Relaxed structures from a DFT study of these cases:
- Si on Ga's site with added H near the interface of Si3N4 on the polar faces of GaN
- Si on Ga's site near the interface of Si3N4 on the polar faces of GaN

They can include metastable forms and reference structures, such as a clean host or a free molecule. Learned potentials proposed many of the starting structures, and made any amorphous part.

A periodic cell (Ga74H22N146Si51), relaxed in r2SCAN:
293
Lattice="11.4786 0 0 -0.4415 11.4701 0 -0.2932 -0.2245 23.9293" pbc="T T T"
H 7.189 10.314 0.01
N 10.153 1.236 0.437
N 0.025 6.627 0.54
N 9.176 4.404 0.682
N 1.68 0.435 0.827
N 6.982 1.969 0.789
N 3.831 2.716 0.839
N 0.757 3.566 0.832
N 6.123 4.982 0.763
N 2.16 8.856 0.81
N 10.527 9.634 0.76
N 4.295 11.095 0.781
N 3.05 5.774 0.856
N 8.288 7.353 0.911
N 5.247 8.078 0.877
N 7.398 10.406 0.994
Ga 8.727 2.5 1.238
Ga 0.396 1.679 1.344
Ga 1.778 7.029 1.347
Ga 10.12 7.835 1.319
Ga 9.215 10.973 1.282
Ga 6.515 0.28 1.441
Ga 3.365 0.903 1.445
Ga 5.682 3.173 1.402
Ga 10.942 4.871 1.407
Ga 7.835 5.557 1.448
Ga 4.743 6.262 1.405
Ga 0.834 10.182 1.353
Ga 2.575 4.086 1.459
Ga 6.981 8.615 1.532
Ga 3.906 9.341 1.479
N 0.347 1.738 3.322
N 8.781 2.501 3.255
N 10.955 4.823 3.325
N 1.686 7.088 3.332
N 10.088 7.834 3.283
N 0.806 10.12 3.331
N 9.201 10.937 3.265
N 6.515 0.198 3.391
N 3.462 0.945 3.398
N 5.641 3.256 3.364
N 2.561 4.001 3.402
N 7.858 5.54 3.367
N 4.802 6.317 3.377
N 6.979 8.61 3.438
N 3.896 9.364 3.4
Ga 10.515 9.642 3.911
Ga 1.67 0.446 3.965
Ga 10.079 1.237 3.959
Ga 6.999 1.993 3.953
Ga 3.889 2.73 4.023
Ga 0.794 3.505 3.985
Ga 9.198 4.261 3.965
Ga 6.084 5.025 4.011
Ga 3.013 5.806 3.975
Ga -0.057 6.592 3.979
Ga 8.322 7.328 3.979
Ga 5.21 8.083 4.05
Ga 2.109 8.86 3.999
Ga 7.434 10.423 3.973
Ga 4.331 11.155 4.051
N 1.675 0.447 5.944
N 10.084 1.22 5.925
N 6.995 1.978 5.924
N 0.8 3.504 5.94
N 9.2 4.262 5.915
N 3.006 5.808 5.941
N -0.07 6.566 5.925
N 8.3 7.329 5.919
N 10.506 9.633 5.865
N 7.429 10.406 5.925
N 3.887 2.735 5.975
N 6.091 5.024 5.953
N 5.2 8.098 5.987
N 2.11 8.875 5.952
N 4.332 11.153 5.998
Ga 7.864 5.533 6.541
Ga 10.073 7.845 6.473
Ga 9.192 10.907 6.512
Ga 6.551 0.2 6.601
Ga 3.433 0.956 6.62
Ga 0.371 1.726 6.604
Ga 8.752 2.48 6.574
Ga 5.66 3.232 6.59
Ga 2.567 4.024 6.592
Ga 10.964 4.777 6.566
Ga 4.768 6.299 6.598
Ga 1.699 7.089 6.585
Ga 6.978 8.625 6.563
Ga 3.867 9.372 6.62
Ga 0.78 10.142 6.556
N 10.082 7.952 8.414
N 8.769 2.454 8.525
N 5.662 3.219 8.539
N 2.573 4.029 8.547
N 10.972 4.801 8.514
N 7.875 5.543 8.476
N 4.775 6.295 8.543
N 1.697 7.113 8.53
N 6.97 8.633 8.508
N 9.275 10.81 8.479
N 6.573 0.172 8.564
N 3.421 0.938 8.573
N 0.387 1.726 8.57
N 3.825 9.368 8.563
N 0.622 10.098 8.557
Si 10.447 9.59 8.958
Ga 9.199 4.273 9.128
Ga -0.066 6.604 9.105
Ga 8.286 7.337 9.083
Ga 10.108 1.192 9.189
Ga 6.997 1.965 9.201
Ga 3.882 2.744 9.215
Ga 0.828 3.525 9.224
Ga 6.111 5.01 9.154
Ga 2.997 5.816 9.207
Ga 5.196 8.096 9.15
Ga 7.468 10.38 9.235
Ga 4.325 11.14 9.195
Ga 1.672 0.432 9.301
Ga 2.064 8.883 9.285
N 10.321 9.475 10.675
H -0.183 9.602 10.934
N 9.201 4.317 11.049
N -0.064 6.625 11.019
N 8.279 7.323 10.988
N 10.12 1.226 11.109
N 6.122 4.988 11.099
N 2.988 5.859 11.149
N 5.224 8.084 11.08
N 4.332 11.111 11.124
N 1.766 0.503 11.245
N 7.016 1.961 11.161
N 3.91 2.795 11.161
N 0.847 3.571 11.201
N 2.046 8.951 11.243
N 7.556 10.405 11.196
Ga 10.966 4.866 11.643
Ga 10.021 7.8 11.639
Ga 6.56 0.137 11.746
Ga 8.81 2.52 11.714
Ga 7.85 5.589 11.713
Ga 4.793 6.279 11.707
Ga 7.002 8.615 11.697
Ga 3.535 0.995 11.842
Ga 0.392 1.762 11.833
Ga 5.682 3.219 11.776
Ga 1.651 7.137 11.823
Ga 3.882 9.315 11.763
Ga 2.61 4.093 11.917
Ga 9.465 10.93 11.951
Ga 0.822 10.389 12.46
H 3.771 1.139 13.431
H 0.269 1.68 13.373
N 9.997 7.842 13.549
N 6.124 0.021 13.57
N 8.968 2.95 13.563
N 10.814 5.226 13.573
N 8.101 5.783 13.621
N 5.029 6.103 13.598
N 6.992 8.279 13.58
N 2.953 4.293 13.798
N 1.406 7.196 13.751
N 4.09 8.669 13.759
N 5.58 3.15 13.858
H 0.008 4.569 14.002
N 9.017 0.047 14.054
H 6.551 3.397 14.088
Si 9.17 4.58 14.074
Si 8.412 7.436 14.126
H 4.296 9.61 14.132
Si -0.212 6.878 14.246
Si 5.516 7.608 14.196
N 1.768 9.887 14.152
H 0.447 2.694 14.447
Si 4.562 4.656 14.354
Si 2.44 8.343 14.54
H 9.326 10.997 14.547
Si 5.599 1.349 14.588
Si 6.967 11.217 14.667
Si 8.835 1.731 14.758
N 0.557 3.427 15.157
N 7.233 1.425 15.32
Si 2.181 3.921 15.27
Si 0.95 10.614 15.375
N 1.519 0.832 15.552
N 9.223 4.349 15.743
N 10.713 10.633 15.744
N 8.492 7.891 15.836
N 4.656 0.467 15.922
N 3.378 2.754 15.851
N 5.715 7.649 15.912
N 6.581 10.184 15.944
N 10.104 1.857 15.954
N -0.382 6.822 16.004
N 4.716 4.844 16.089
Si 10.628 3.478 16.182
N 2.827 8.025 16.223
Si -0.105 0.81 16.317
Si 3.032 1.196 16.298
H 9.055 5.139 16.35
N 1.961 5.27 16.402
Si 7.054 8.602 16.439
Si 9.814 7.612 16.898
Si 4.408 7.925 16.926
Si 5.27 10.87 16.933
Si 4.548 3.354 16.989
N 1.323 10.06 17.01
H 6.421 2.067 17.066
Si 0.507 5.775 17.149
Si 3.457 5.406 17.207
Si -0.341 10.213 17.368
N 11.08 4.232 17.621
N 4.274 9.572 17.563
N 5.702 2.371 17.732
Si 2.543 9.157 17.655
H 6.816 6.051 17.835
N 2.615 1.366 17.947
N -0.138 0.336 18.047
N 10.31 8.922 17.97
N 9.402 6.451 18.083
N 4.095 6.692 18.122
N 6.865 0.126 18.185
N 3.503 4.013 18.205
N 7.105 8.767 18.157
H 2.076 0.618 18.355
N 0.614 6.759 18.594
H 8.749 2.151 18.66
Si 7.934 5.999 18.79
Si 2.676 2.745 18.945
Si 7.38 10.363 18.888
N 9.641 2.217 19.145
Si 10.067 3.896 19.056
Si 5.927 1.279 19.156
N 8.359 4.435 19.336
Si 10.358 0.695 19.442
Si 10.572 6.521 19.369
N 2.134 8.835 19.379
N 8.98 10.675 19.527
Si 6.507 8.127 19.722
Si 10.11 9.298 19.671
Si 4.286 6.274 19.84
N 4.982 -0.058 19.96
N 1.292 3.029 19.966
Si 1.612 7.262 19.961
N 3.802 2.315 20.144
N 10.931 4.989 20.082
N 5.435 4.903 20.183
N 7.503 6.861 20.248
N 2.571 5.854 20.284
N 9.905 7.768 20.333
N 4.904 7.923 20.29
N 6.64 9.755 20.322
N 6.404 2.477 20.377
Si 7.117 4.045 20.435
N 2.148 0.315 20.518
Si 1.126 4.653 20.615
N -0.022 9.886 20.621
Si 1.726 10.06 20.606
Si 3.779 0.749 20.799
Si 4.901 3.369 20.767
Si 4.786 9.738 20.811
N 10.992 0.937 21.15
Si 1.134 1.598 21.055
H -0.376 10.709 21.127
Si 8.694 7.369 21.474
H 0.173 8.233 21.537
N 0.71 7.367 21.578
N 3.145 9.876 21.696
Si 7.266 10.097 21.918
N 8.364 0.289 22.146
N 7.363 4.306 22.176
N 0.774 4.829 22.325
N 8.208 8.746 22.324
N 4.518 3.642 22.423
N 9.543 6.025 22.368
N 5.537 10.154 22.413
H 7.561 0.828 22.491
N 4.082 0.944 22.478
Si 9.802 1.264 22.497
N 1.676 2.303 22.539
N 10.119 3.037 22.519
H 5.499 6.129 22.571
Si -0.166 6.234 22.646
Si 8.966 4.396 22.835
Si 5.786 4.728 22.942
Si 3.427 2.409 23.045
Si 0.379 3.352 23.039
Si 4.054 10.832 22.96
H 1.934 8.625 23.718
H 10.156 9.39 23.668
H 7.937 7.277 23.829
H 4.985 7.904 23.786

A periodic cell (Ga74H22N146Si51, charge +2), relaxed in r2SCAN:
293
Lattice="11.4786 0 0 -0.4415 11.4701 0 -0.2932 -0.2245 23.9293" pbc="T T T"
H 7.191 10.285 0.02
N 10.156 1.237 0.433
N 0.032 6.627 0.535
N 9.183 4.406 0.69
N 6.992 1.969 0.812
N 3.841 2.72 0.832
N 0.76 3.575 0.833
N 6.132 4.982 0.764
N 10.544 9.637 0.812
N 4.308 11.095 0.773
N 3.065 5.768 0.865
N 8.295 7.352 0.919
N 5.275 8.073 0.887
N 2.163 8.86 0.862
N 1.68 0.433 0.964
N 7.404 10.399 1.003
Ga 8.736 2.506 1.242
Ga 0.375 1.706 1.341
Ga 1.782 7.009 1.334
Ga 10.125 7.819 1.307
Ga 9.211 10.985 1.272
Ga 6.531 0.276 1.445
Ga 3.407 0.914 1.431
Ga 5.691 3.179 1.401
Ga 10.947 4.878 1.415
Ga 4.758 6.259 1.405
Ga 0.839 10.174 1.415
Ga 2.582 4.08 1.457
Ga 7.842 5.557 1.457
Ga 3.941 9.341 1.459
Ga 7.004 8.613 1.562
N 0.323 1.779 3.325
N 8.793 2.507 3.276
N 10.961 4.843 3.345
N 1.686 7.055 3.33
N 10.094 7.825 3.284
N 9.196 10.957 3.269
N 6.534 0.199 3.408
N 3.512 0.965 3.387
N 5.657 3.268 3.37
N 2.568 3.992 3.409
N 7.874 5.55 3.386
N 4.815 6.318 3.386
N 3.944 9.366 3.385
N 7.015 8.614 3.475
N 0.816 10.12 3.495
Ga 1.704 0.557 3.857
Ga 2.204 8.783 3.93
Ga 10.433 9.622 3.875
Ga 10.078 1.242 3.99
Ga 7.011 2.002 3.954
Ga 3.915 2.747 4.031
Ga 0.794 3.533 4
Ga 9.207 4.267 3.982
Ga 6.103 5.031 4.02
Ga 3.032 5.788 3.975
Ga -0.06 6.604 4.014
Ga 8.348 7.323 4.022
Ga 7.447 10.434 4.01
Ga 5.245 8.076 4.055
Ga 4.352 11.16 4.052
Ga 0.828 10.159 5.826
N 1.699 0.513 5.894
N 7.006 1.986 5.934
N 9.214 4.271 5.94
N 3.017 5.804 5.947
N 2.167 8.84 5.914
N 10.489 9.638 5.877
N 10.094 1.208 5.974
N 3.901 2.741 5.986
N 0.802 3.517 5.961
N 6.115 5.035 5.966
N -0.076 6.6 5.98
N 8.357 7.35 5.982
N 5.225 8.098 5.994
N 7.468 10.416 5.98
N 4.341 11.157 6.001
Ga 6.561 0.213 6.601
Ga 3.449 0.964 6.621
Ga 0.374 1.739 6.621
Ga 8.758 2.489 6.589
Ga 5.674 3.245 6.595
Ga 2.575 4.021 6.603
Ga 10.971 4.792 6.595
Ga 7.883 5.548 6.566
Ga 4.782 6.297 6.599
Ga 1.71 7.076 6.592
Ga 10.108 7.895 6.612
Ga 6.999 8.624 6.579
Ga 3.899 9.376 6.614
Ga 9.227 10.905 6.616
H 0.608 10.127 7.875
N 8.767 2.467 8.545
N 5.663 3.229 8.547
N 10.98 4.818 8.548
N 7.89 5.571 8.504
N 4.781 6.286 8.546
N 1.708 7.095 8.534
N 6.981 8.626 8.523
N 6.555 0.183 8.566
N 3.413 0.94 8.582
N 0.385 1.727 8.6
N 2.569 4.013 8.562
N 10.131 8.055 8.627
N 3.851 9.36 8.553
N 9.314 10.803 8.643
N 0.647 10.108 8.89
Ga 9.201 4.291 9.14
Ga 8.306 7.357 9.137
Ga 5.213 8.077 9.149
Ga 10.098 1.222 9.225
Ga 6.989 1.975 9.201
Ga 3.891 2.745 9.226
Ga 6.123 5.014 9.166
Ga 3.013 5.788 9.206
Ga -0.049 6.613 9.163
Ga 7.425 10.378 9.211
Ga 4.31 11.136 9.195
Ga 0.825 3.53 9.255
Ga 2.151 8.809 9.291
Ga 1.693 0.502 9.366
Si 10.459 9.655 9.363
N 8.327 7.364 11.037
N 9.191 4.334 11.055
N 6.131 4.977 11.111
N 2.997 5.793 11.145
N -0.061 6.626 11.066
N 5.232 8.044 11.078
N 4.259 11.089 11.123
N 10.055 1.232 11.15
N 6.986 1.956 11.16
N 3.886 2.743 11.175
N 0.818 3.518 11.247
N 2.149 8.816 11.213
N 10.498 9.709 11.158
N 7.407 10.388 11.161
N 1.697 0.427 11.311
Ga 6.457 0.159 11.73
Ga 8.76 2.565 11.712
Ga 10.951 4.857 11.673
Ga 7.856 5.609 11.731
Ga 4.789 6.245 11.716
Ga 10.072 7.861 11.73
Ga 6.982 8.576 11.716
Ga 5.657 3.21 11.791
Ga 1.675 7.027 11.848
Ga 3.94 9.282 11.791
Ga 3.484 0.963 11.904
Ga 0.331 1.72 11.898
Ga 2.6 4.043 11.94
Ga 9.08 11.009 11.886
Ga 0.954 10.096 12.032
H 0.173 1.512 13.423
H 3.71 1.102 13.469
N 6.101 -0.002 13.556
N 8.945 2.953 13.553
N 10.789 5.206 13.592
N 8.087 5.784 13.635
N 5.013 6.1 13.604
N 10 7.843 13.616
N 6.979 8.283 13.594
N 2.952 4.274 13.801
N 1.401 7.118 13.75
N 4.057 8.683 13.754
N 9.035 -0.026 13.919
N 5.582 3.127 13.87
H -0.018 4.544 14.023
N 1.546 9.804 13.95
H 6.554 3.381 14.086
Si 9.147 4.575 14.095
Si 8.401 7.429 14.154
Si 5.496 7.604 14.208
H 4.263 9.613 14.155
Si -0.222 6.842 14.274
Si 4.557 4.645 14.366
H 0.449 2.659 14.463
Si 2.381 8.327 14.495
H 9.333 10.956 14.485
Si 5.618 1.328 14.602
Si 6.964 11.16 14.62
Si 8.845 1.714 14.716
N 0.55 3.407 15.152
N 7.274 1.361 15.282
Si 2.176 3.905 15.275
Si 0.889 10.598 15.253
N 1.524 0.804 15.499
N 10.666 10.644 15.674
N 3.371 2.736 15.848
N 9.2 4.324 15.757
N 4.663 0.457 15.907
N 10.105 1.834 15.905
N 5.696 7.643 15.912
N 8.473 7.862 15.854
N 6.591 10.165 15.928
N -0.391 6.791 16.014
N 4.713 4.83 16.091
Si 10.615 3.459 16.181
N 2.805 8.04 16.172
Si -0.098 0.803 16.285
Si 3.023 1.175 16.28
H 9.035 5.108 16.375
N 1.956 5.257 16.397
Si 7.041 8.582 16.45
Si 9.804 7.584 16.905
Si 4.377 7.924 16.909
N 1.287 10.021 16.886
Si 5.276 10.86 16.927
Si 4.542 3.338 16.987
H 6.438 2.068 17.079
Si 3.449 5.391 17.207
Si 0.503 5.751 17.156
Si -0.366 10.193 17.297
N 4.248 9.575 17.53
N 11.078 4.209 17.618
Si 2.51 9.168 17.606
N 5.699 2.358 17.725
H 6.809 6.04 17.845
N 2.592 1.347 17.926
N 10.302 8.913 17.943
N -0.14 0.312 18.002
N 9.396 6.43 18.089
N 4.065 6.695 18.105
N 6.858 0.114 18.174
N 3.496 3.998 18.2
N 7.09 8.761 18.157
H 2.048 0.605 18.341
N 0.606 6.748 18.588
H 8.742 2.139 18.655
Si 7.927 5.986 18.801
Si 2.672 2.725 18.936
Si 7.377 10.355 18.884
N 9.646 2.202 19.117
Si 10.065 3.883 19.058
Si 5.919 1.268 19.156
N 8.359 4.422 19.343
N 2.109 8.85 19.337
Si 10.363 0.681 19.414
Si 10.568 6.509 19.373
N 8.983 10.668 19.505
Si 10.114 9.293 19.649
Si 6.506 8.119 19.723
Si 4.28 6.273 19.829
Si 1.609 7.266 19.94
N 4.982 -0.073 19.956
N 1.301 3.023 19.969
N 3.814 2.296 20.122
N 10.933 4.976 20.08
N 5.432 4.899 20.172
N 2.567 5.857 20.272
N 7.501 6.857 20.255
N 9.903 7.767 20.321
N 4.897 7.92 20.276
N 6.646 9.748 20.322
N 6.403 2.468 20.375
Si 7.118 4.032 20.438
N 2.144 0.315 20.509
Si 1.133 4.652 20.608
N -0.026 9.885 20.606
Si 1.719 10.06 20.586
Si 3.777 0.736 20.793
Si 4.898 3.364 20.753
Si 4.786 9.728 20.803
N 10.989 0.936 21.133
Si 1.131 1.594 21.052
H -0.386 10.7 21.117
Si 8.697 7.373 21.473
H 0.165 8.231 21.522
N 0.708 7.368 21.565
N 3.14 9.872 21.682
Si 7.268 10.092 21.917
N 8.363 0.287 22.141
N 7.363 4.299 22.18
N 0.783 4.827 22.321
N 8.215 8.747 22.334
N 4.516 3.638 22.413
N 9.547 6.026 22.368
N 5.537 10.142 22.41
H 7.554 0.836 22.456
N 4.075 0.938 22.475
Si 9.8 1.265 22.476
N 1.668 2.285 22.549
N 10.119 3.037 22.521
H 5.494 6.126 22.569
Si -0.162 6.232 22.631
Si 8.968 4.398 22.834
Si 5.786 4.726 22.936
Si 4.058 10.827 22.946
Si 3.429 2.409 23.036
Si 0.379 3.353 23.035
H 10.224 9.407 23.716
H 7.931 7.284 23.838
H 5.038 7.896 23.796
H 1.9 8.658 23.767

A periodic cell (Ga74H22N146Si51, charge +2), relaxed in r2SCAN:
293
Lattice="11.4786 0 0 -0.4415 11.4701 0 -0.2932 -0.2245 23.9293" pbc="T T T"
H 7.275 10.319 0.039
N 10.152 1.238 0.456
N 0.028 6.627 0.546
N 9.179 4.411 0.687
N 1.685 0.433 0.834
N 6.979 1.977 0.79
N 3.83 2.715 0.841
N 0.757 3.572 0.835
N 6.123 4.985 0.766
N 2.163 8.851 0.824
N 10.526 9.639 0.8
N 4.291 11.089 0.781
N 3.046 5.779 0.88
N 8.294 7.348 0.914
N 5.247 8.078 0.883
N 7.414 10.41 1.036
Ga 8.723 2.515 1.211
Ga 0.41 1.688 1.327
Ga 10.124 7.823 1.314
Ga 9.226 10.985 1.311
Ga 6.504 0.286 1.411
Ga 3.369 0.905 1.446
Ga 5.677 3.18 1.398
Ga 10.946 4.876 1.415
Ga 4.745 6.26 1.405
Ga 1.773 7.03 1.364
Ga 0.847 10.182 1.351
Ga 2.576 4.084 1.459
Ga 7.835 5.557 1.455
Ga 6.984 8.6 1.522
Ga 3.907 9.339 1.487
N 8.769 2.532 3.243
N 0.373 1.754 3.317
N 10.961 4.832 3.346
N 10.094 7.823 3.292
N 0.827 10.125 3.341
N 6.495 0.214 3.375
N 3.457 0.951 3.409
N 5.642 3.264 3.369
N 2.566 4.005 3.409
N 7.864 5.557 3.385
N 4.804 6.314 3.385
N 1.681 7.093 3.365
N 6.982 8.588 3.439
N 3.9 9.363 3.416
N 9.205 10.941 3.369
Ga 10.098 1.325 3.892
Ga 6.996 2.004 3.941
Ga 10.568 9.594 3.881
Ga 7.359 10.405 3.906
Ga 1.674 0.45 3.976
Ga 3.892 2.736 4.024
Ga 0.806 3.521 3.993
Ga 9.199 4.283 3.977
Ga 6.091 5.03 4.016
Ga 3.018 5.806 3.975
Ga -0.059 6.595 4.02
Ga 8.342 7.333 4.01
Ga 2.119 8.859 4.023
Ga 5.209 8.072 4.051
Ga 4.32 11.161 4.05
N 10.099 1.283 5.899
N 7.003 1.983 5.924
N 9.207 4.277 5.936
N 3.013 5.805 5.949
N 10.53 9.636 5.894
N 7.402 10.404 5.906
Ga 9.187 10.951 5.915
N 1.669 0.444 5.975
N 3.893 2.736 5.983
N 0.802 3.514 5.956
N 6.111 5.032 5.965
N -0.086 6.599 5.987
N 8.346 7.355 5.973
N 5.216 8.096 5.993
N 2.106 8.884 5.991
N 4.335 11.158 6.002
Ga 6.544 0.219 6.597
Ga 3.438 0.961 6.623
Ga 0.386 1.741 6.621
Ga 8.743 2.503 6.583
Ga 5.665 3.242 6.59
Ga 2.574 4.023 6.6
Ga 10.971 4.79 6.591
Ga 7.877 5.551 6.564
Ga 4.776 6.293 6.598
Ga 1.71 7.08 6.596
Ga 10.093 7.892 6.613
Ga 6.989 8.615 6.573
Ga 3.884 9.371 6.612
Ga 0.785 10.15 6.625
H 9.39 10.626 7.86
N 8.773 2.458 8.539
N 5.671 3.219 8.543
N 10.987 4.799 8.545
N 7.898 5.571 8.503
N 4.791 6.276 8.545
N 1.719 7.078 8.539
N 6.995 8.623 8.518
N 6.573 0.172 8.562
N 3.424 0.933 8.582
N 0.385 1.719 8.594
N 2.577 4.004 8.56
N 10.15 8.041 8.631
N 3.868 9.352 8.553
N 0.668 10.093 8.667
N 9.334 10.77 8.863
Ga 9.208 4.289 9.139
Ga 8.325 7.357 9.143
Ga 5.216 8.066 9.146
Ga 6.994 1.967 9.203
Ga 3.895 2.733 9.226
Ga 6.131 5.006 9.165
Ga 3.02 5.781 9.208
Ga -0.033 6.589 9.159
Ga 2.135 8.828 9.246
Ga 4.315 11.128 9.191
Ga 1.688 0.436 9.311
Ga 10.116 1.256 9.25
Ga 0.838 3.517 9.255
Ga 7.392 10.353 9.26
Si 10.604 9.605 9.38
N 8.341 7.359 11.041
N 9.201 4.322 11.055
N 6.143 4.966 11.111
N 3.009 5.782 11.146
N -0.051 6.606 11.064
N 5.248 8.031 11.074
N 4.277 11.078 11.119
N 10.066 1.225 11.165
N 6.996 1.946 11.162
N 3.895 2.734 11.173
N 0.83 3.504 11.246
N 2.158 8.808 11.185
N 10.571 9.682 11.17
N 7.416 10.375 11.193
N 1.703 0.401 11.268
Ga 6.462 0.154 11.746
Ga 8.767 2.557 11.722
Ga 10.963 4.84 11.676
Ga 7.867 5.6 11.732
Ga 4.799 6.233 11.717
Ga 10.091 7.843 11.735
Ga 6.99 8.559 11.729
Ga 5.664 3.2 11.792
Ga 1.686 7.023 11.836
Ga 3.945 9.267 11.772
Ga 3.482 0.947 11.884
Ga 0.359 1.699 11.888
Ga 2.611 4.033 11.941
Ga 9.105 10.994 11.893
Ga 0.975 10.082 12.028
H 3.664 1.073 13.449
H 0.222 1.483 13.415
N 6.105 0.001 13.569
N 8.955 2.946 13.559
N 10.798 5.198 13.594
N 8.095 5.774 13.636
N 5.023 6.09 13.605
N 10.005 7.834 13.62
N 6.985 8.273 13.603
N 1.407 7.116 13.743
N 4.064 8.673 13.746
N 2.959 4.268 13.803
N 9.045 -0.034 13.925
N 5.589 3.117 13.876
N 1.556 9.8 13.95
H -0.01 4.537 14.027
H 6.561 3.375 14.088
Si 9.157 4.569 14.099
H 4.269 9.606 14.14
Si 8.407 7.419 14.16
Si 5.499 7.596 14.211
Si -0.213 6.836 14.275
Si 4.563 4.639 14.37
H 0.457 2.65 14.466
Si 2.389 8.322 14.492
H 9.342 10.949 14.496
Si 5.636 1.329 14.62
Si 6.973 11.154 14.627
Si 8.858 1.707 14.722
N 0.556 3.4 15.151
N 7.289 1.355 15.294
Si 2.182 3.9 15.276
Si 0.896 10.592 15.253
N 1.532 0.797 15.504
N 10.673 10.639 15.675
N 9.208 4.316 15.76
N 4.672 0.457 15.914
N 10.116 1.828 15.909
N 3.377 2.732 15.851
N 5.699 7.637 15.915
N 8.477 7.855 15.858
N 6.597 10.16 15.933
N -0.385 6.785 16.016
N 4.717 4.826 16.094
Si 10.624 3.453 16.185
N 2.811 8.034 16.17
Si -0.088 0.796 16.291
Si 3.029 1.171 16.284
H 9.041 5.099 16.38
N 1.958 5.252 16.397
Si 7.044 8.576 16.454
Si 9.809 7.577 16.907
Si 4.38 7.919 16.911
N 1.29 10.012 16.886
Si 5.28 10.854 16.932
Si 4.545 3.335 16.993
H 6.445 2.07 17.091
Si 3.451 5.387 17.21
Si 0.507 5.746 17.16
Si -0.361 10.185 17.299
N 4.25 9.569 17.532
N 11.083 4.204 17.62
Si 2.513 9.162 17.608
N 5.703 2.358 17.732
H 6.811 6.037 17.848
N 2.596 1.344 17.929
N 10.304 8.908 17.944
N -0.136 0.304 18.006
N 9.399 6.424 18.092
N 4.065 6.691 18.108
N 6.857 0.111 18.18
N 3.497 3.995 18.202
N 7.09 8.756 18.162
H 2.056 0.6 18.346
N 0.607 6.743 18.591
H 8.741 2.133 18.664
Si 7.928 5.982 18.804
Si 2.673 2.723 18.94
Si 7.376 10.351 18.889
N 9.649 2.197 19.118
Si 10.066 3.879 19.059
Si 5.917 1.264 19.163
N 8.359 4.417 19.345
N 2.109 8.846 19.338
Si 10.365 0.675 19.417
Si 10.569 6.504 19.377
N 8.983 10.664 19.507
Si 10.114 9.29 19.649
Si 6.503 8.115 19.727
Si 4.279 6.268 19.833
Si 1.609 7.263 19.945
N 4.98 -0.077 19.96
N 1.3 3.02 19.969
N 3.815 2.292 20.124
N 10.932 4.971 20.083
N 5.43 4.893 20.177
N 2.567 5.853 20.276
N 7.501 6.853 20.258
N 9.901 7.764 20.322
N 4.895 7.915 20.28
N 6.642 9.744 20.326
N 6.404 2.463 20.382
Si 7.116 4.029 20.441
N 2.143 0.313 20.512
Si 1.131 4.649 20.613
N -0.027 9.882 20.605
Si 1.718 10.058 20.587
Si 3.776 0.733 20.798
Si 4.897 3.359 20.761
Si 4.781 9.725 20.809
N 10.988 0.932 21.137
Si 1.131 1.592 21.055
H -0.387 10.693 21.122
Si 8.696 7.371 21.474
H 0.167 8.232 21.525
N 0.708 7.367 21.567
N 3.136 9.866 21.684
Si 7.259 10.087 21.922
N 8.362 0.28 22.151
N 7.361 4.3 22.181
N 0.779 4.827 22.325
N 8.211 8.744 22.338
N 4.513 3.634 22.42
N 9.549 6.026 22.37
N 5.53 10.139 22.418
H 7.552 0.835 22.451
N 4.074 0.934 22.479
Si 9.801 1.258 22.481
N 1.67 2.294 22.544
N 10.116 3.031 22.526
H 5.49 6.125 22.57
Si -0.16 6.234 22.641
Si 8.967 4.399 22.833
Si 5.782 4.725 22.937
Si 3.424 2.402 23.043
Si 0.379 3.352 23.037
Si 4.044 10.819 22.954
H 1.937 8.612 23.73
H 10.141 9.406 23.707
H 7.946 7.267 23.83
H 4.979 7.907 23.792
